Calculated properties

CuV₅ in C2/m, no. 12, Fe at the Cu position, 1 out of 4 / GGA-PBEsol / electronic DOS in a window of about ±0.4 eV centered on the Fermi energy: 1.179 states/eV per atom
CdZnRh₄Sc₂ in P4/mmm, no. 123 / r²SCAN / electronic DOS in a window of about ±0.4 eV centered on the Fermi energy: 0.466 states/eV per atom